Computed values

| formula | case | theory | remark | thermochemical reaction threshold ΔE(0 K) [eV] |
|---|---|---|---|---|
| gas-phase reaction e + AsO → O⁺ + As + 2e | - | ωB97M-V//ωB97X-D3(BJ) | not checked against measurements | 18.64 |
| the gas-phase dissociative electron attachment e⁻ + HfF4(AsH3) → HfF3(AsH3)⁻ (as loosely held pieces) + F | - | B2GP-PLYP-D3(BJ)//ωB97X-D3(BJ) | not checked against measurements | 5.97 |
| gas-phase ion-pair formation e⁻ + GaH(OEt) → Ga(OEt)⁺ + H⁻ + e⁻ | - | B2GP-PLYP-D3(BJ)//ωB97X-D3(BJ) | not checked against measurements | 9.45 |
| gas-phase dissociative ionization e⁻ + Ga(Me-amd) → Ga + Me-amd⁺ (rearranged) + 2 e⁻ | Me-amd: N,N'-dimethylacetamidinato | r2SCAN-D4//ωB97X-D3(BJ) | not checked against measurements | 11.79 |
| gas-phase electron-impact dissociative ionization YCl<sub>2</sub>(SH) + e⁻ → SH⁺ + YCl<sub>2</sub> + 2e⁻ | - | r2SCAN-D4//ωB97X-D3(BJ) | not checked against measurements | 14.37 |
| gas-phase dissociative ionization e⁻ + IrCp(CO)(OH2) → IrCp(OH2)⁺ + CO + 2 e⁻ | - | ωB97M-V//ωB97X-D3(BJ) | not checked against measurements; far from the other functionals | 8.38 |
| loss of O⁻ from CrOCl<sub>4</sub> on gas-phase electron attachment to leave neutral CrCl<sub>4</sub> | - | PBE0-D3(BJ)//ωB97X-D3(BJ) | not checked against measurements | 0.58 |
| gas-phase DEA channel ScCl<sub>3</sub>(CO) + e⁻ → ScCl<sub>3</sub>⁻ + CO | - | CCSD(T)//ωB97X-D3(BJ) | not checked against measurements | -1.02 |
| the gas-phase dissociative ionization e⁻ + SnHMe → SnMe + H⁺ + 2 e⁻ | - | PBE0-D3(BJ)//ωB97X-D3(BJ) | not checked against measurements | 16.13 |
| gas-phase dissociative ionization e⁻ + MoCp(CO)(NO) → Mo(CO)(NO)⁺ + Cp + 2 e⁻ | - | B2GP-PLYP-D3(BJ)//ωB97X-D3(BJ) | not checked against measurements; the double hybrid and the other functionals disagree | 12.82 |
| gas-phase dissociative ionization e⁻ + SnH3(SMe) → SnH3⁺ + SMe + 2 e⁻ | - | r2SCAN-D4//ωB97X-D3(BJ) | not checked against measurements | 10.51 |
| the gas-phase dissociative electron attachment e⁻ + acnac → CH3C(O)CHC(CH3)N + CH3⁻ | parent molecule: the neutral radical of the 4-methylamino-3-penten-2-onato ligand | r2SCAN-D4//ωB97X-D3(BJ) | not checked against measurements | 2.91 |
| gas-phase dissociative electron attachment e⁻ + Mo(NtBu)2(NH2) → Mo(NtBu)(NH2) + NtBu⁻ | - | ωB97M-V//ωB97X-D3(BJ) | not checked against measurements | 4.37 |
| the gas-phase dissociative electron attachment e⁻ + WOF2 → WOF + F⁻ | - | CCSD(T)//ωB97X-D3(BJ) | not checked against measurements | 2.77 |
| gas-phase ion-pair formation e⁻ + GaMe2(Me-amd) → GaMe2⁺ + Me-amd⁻ + e⁻ | Me-amd: N,N'-dimethylacetamidinato | r2SCAN-D4//ωB97X-D3(BJ) | not checked against measurements | 8.39 |
| gas-phase DEA channel Ru(CO)<sub>3</sub>(PH<sub>3</sub>) + e⁻ → Ru(CO)<sub>2</sub>(PH<sub>3</sub>)⁻ + CO | - | PBE0-D3(BJ)//ωB97X-D3(BJ) | not checked against measurements | 0.65 |
| the gas-phase dissociative ionization e⁻ + RuMeF2 → RuMeF⁺ + F + 2 e⁻ | - | CCSD(T)//ωB97X-D3(BJ) | not checked against measurements | 13.22 |
| the gas-phase dissociative ionization e⁻ + GaMe(OAc) → Ga(OAc) + CH3⁺ + 2 e⁻ | - | CCSD(T)//ωB97X-D3(BJ) | not checked against measurements | 10.86 |
| dissociative ionization of gaseous NO<sub>3</sub> into NO<sub>2</sub> + O⁺ + 2 e⁻ by electron impact | parent molecule: the neutral radical of the nitrato ligand | r2SCAN-D4//ωB97X-D3(BJ) | not checked against measurements | 16.16 |
| the gas-phase dissociative electron attachment e⁻ + Zr(MeCp)2Me(OMe) → Zr(MeCp)Me(OMe)⁻ + MeCp | - | B2GP-PLYP-D3(BJ)//ωB97X-D3(BJ) | not checked against measurements | 3.88 |
| gas-phase ion-pair formation e⁻ + SeHMe → SeH⁻ + CH3⁺ + e⁻ | - | ωB97M-V//ωB97X-D3(BJ) | not checked against measurements | 10.28 |
| dissociative electron capture by gaseous VBr<sub>3</sub> to give VBr<sub>2</sub>⁻ and atomic bromine | - | ωB97M-V//ωB97X-D3(BJ) | not checked against measurements | 0.86 |
| gas-phase dissociative ionization e⁻ + Hdmap → CH2NMe2⁺ + CH3CHOH + 2 e⁻ | parent molecule: 1-dimethylamino-2-propanol | r2SCAN-D4//ωB97X-D3(BJ) | - | 8.67 |
| gas-phase dissociative electron attachment e⁻ + GeCl2(OMe) → GeCl2⁻ + OCH3 | - | B2GP-PLYP-D3(BJ)//ωB97X-D3(BJ) | not checked against measurements | 0.32 |